{"compound": "Si on C's site near the interface of nitrided SiO2 on the polar faces of 4H-SiC", "system": "0.7 Å into the 4H-SiC from interface 1, the Si face, (0001), of 4H-SiC against nitrided SiO2, at a site bonded to 4 Si", "method": "HSE06", "remark": "one site in one model; one charge is only metastable; includes a wider rearrangement of the stack; its rebonding leaves an atom further out short of a bond; not converged with the cell's size; this method missed its lab check", "+4/+2 trap level above the valence band edge of 4H-SiC [eV]": -0.12, "+4/+2 ionization level below the CBM of 4H-SiC [eV]": 3.25, "defect level (+4/+2) above EV of a-SiO2 [eV]": 2.44, "EC − Et (+4/+2, a-SiO2) [eV]": 5.04}
{"compound": "near-interface N_Si at a Si dangling-bond site (C_3 back-bonds) in the Al2O3 on 4H-SiC(0001) system", "system": "depth 0.9 Å in the 4H-SiC, Al2O3 on Si-face (0001), interface 1", "method": "r²SCAN", "remark": "one site in one model; the same calculation in HSE06 missed its lab check", "+1/0 trap level above the valence band edge of 4H-SiC [eV]": 0.51}